Calculated properties

* monoclinic C5H2N2O6U in C2/c, no. 15: r2SCAN+rVV10 nearest neighbours (N–H) 1.03 Å, nearest neighbours (C–H) 1.07 Å, nearest neighbours (C–O) 1.26 Å, nearest neighbours (C–N) 1.32 Å, nearest neighbours (U–O) 1.77 Å
* monoclinic PaICl in C2/m, no. 12: r2SCAN+rVV10 nearest neighbours (Pa–Cl) 2.80 Å, nearest neighbours (Pa–I) 3.14 Å
* monoclinic NiWO4 in P2/c, no. 13: r2SCAN+U nearest neighbours (W–O) 1.80 Å, nearest neighbours (Ni–O) 2.05 Å
* hexagonal Cd(SH)Br in P63mc, no. 186: r2SCAN+rVV10 nearest neighbours (H–S) 1.35 Å, nearest neighbours (Cd–S) 2.60 Å, nearest neighbours (Cd–Br) 2.91 Å
* rhombohedral MgCdO2 in R-3m, no. 166: DFT (r2SCAN) nearest neighbours (Mg–O) 2.14 Å, nearest neighbours (Cd–O) 2.34 Å
* double perovskite Sr2MgOsO6: DFT (r2SCAN) nearest neighbours (Os–O) 1.91 Å, nearest neighbours (Mg–O) 2.04 Å, nearest neighbours (Sr–O) 2.63 Å
* tetragonal YCoC in P42/mmc, no. 131: DFT (r2SCAN) nearest neighbours (Co–C) 1.82 Å, nearest neighbours (Y–C) 2.51 Å
* Y(NO3)3 in P21/c: r2SCAN+rVV10 nearest neighbours (N–O) 1.22 Å, nearest neighbours (Y–O) 2.32 Å
* monoclinic AsS2 in P21, no. 4: r2SCAN+rVV10 nearest neighbours (S–S) 2.05 Å, nearest neighbours (As–S) 2.24 Å
* rock-salt TiC in Fm-3m, no. 225: DFT (r2SCAN) nearest neighbours (Ti–C) 2.16 Å
* parawollastonite (CaSiO3) in P21/c: DFT (r2SCAN) nearest neighbours (Si–O) 1.59 Å, nearest neighbours (Ca–O) 2.27 Å
* rhombohedral Co2NiIrAl4 in R-3m, no. 166: DFT (r2SCAN) nearest neighbours (Co–Al) 2.46 Å, nearest neighbours (Ni–Al) 2.48 Å, nearest neighbours (Ir–Al) 2.53 Å
* monoclinic Fe2TiO5 in C2/c, no. 15: r2SCAN+U nearest neighbours (Fe–O) 1.89 Å, nearest neighbours (Ti–O) 1.95 Å
* Sr-åkermanite (Sr2MgSi2O7) in P-421m: DFT (r2SCAN) nearest neighbours (Si–O) 1.60 Å, nearest neighbours (Mg–O) 1.94 Å, nearest neighbours (Sr–O) 2.55 Å
* monoclinic Ag2Mn3V3O12 in C2/c, no. 15: r2SCAN+U nearest neighbours (V–O) 1.69 Å, nearest neighbours (Mn–O) 1.99 Å, nearest neighbours (Ag–O) 2.42 Å
* fluorite EuF2: DFT (r2SCAN) nearest neighbours (Eu–F) 2.51 Å
* double perovskite Ca2CoReO6: r2SCAN+U nearest neighbours (Re–O) 1.88 Å, nearest neighbours (Co–O) 2.05 Å, nearest neighbours (Ca–O) 2.31 Å
* cubic Ti7TaC8 in Fm-3m, no. 225: DFT (r2SCAN) nearest neighbours (Ti–C) 2.16 Å, nearest neighbours (Ta–C) 2.18 Å
* monoclinic Y5TiN6 in C2/m, no. 12: DFT (r2SCAN) nearest neighbours (Ti–N) 2.25 Å, nearest neighbours (Y–N) 2.37 Å
* monoclinic Fe(SeO3)F in P21/c, no. 14: r2SCAN+U nearest neighbours (Se–O) 1.70 Å, nearest neighbours (Fe–O) 1.95 Å, nearest neighbours (Fe–F) 1.96 Å
* ilmenite-type TiSnO3 in R-3: r2SCAN+rVV10 nearest neighbours (Ti–O) 1.92 Å, nearest neighbours (Sn–O) 2.12 Å
* orthorhombic CdZnSe2 in Pmn21, no. 31: r2SCAN+rVV10 nearest neighbours (Zn–Se) 2.44 Å, nearest neighbours (Cd–Se) 2.62 Å
* monoclinic SrAs2O4 in C2/m, no. 12: r2SCAN+rVV10 nearest neighbours (As–O) 1.73 Å, nearest neighbours (Sr–O) 2.48 Å
* monoclinic Ti8C2N3 in C2/m, no. 12: DFT (r2SCAN) nearest neighbours (Ti–N) 2.07 Å, nearest neighbours (Ti–C) 2.09 Å